Simulation summary

Ca<sub>4</sub>Ir<sub>4</sub>LaY<sub>3</sub>Zn<sub>4</sub> [C2] / optB88-vdW (remark: doubtful: it includes the strain energy of another functional's geometry) / mixing enthalpy with respect to Amm2 CaLaIrZn and Amm2 CaYIrZn: 1.752 meV/atom
intermetallic NbAu<sub>4</sub> [I4/m], (110) surface, 13.5 Å film / PBEsol+DMFT / calculated bandgap: 0.00 eV
MgZnSe2 [Pmn21], (100) surface, 10.2 Å film / vdW-DF-cx / surface formation energy: 0.60 J/m^2
titanium nickel phosphide Ti<sub>5</sub>Ni<sub>4</sub>P<sub>4</sub> [P-1] / BEEF-vdW / density of states within about 0.4 eV of the Fermi energy: 0.709 states/eV per atom